Simulation summary

[PBEsol] CuFeI₄ (I4̄) (remark: not the ground state): lowest ω_opt(Γ) (< 0 if imaginary) = 40.10 cm^-1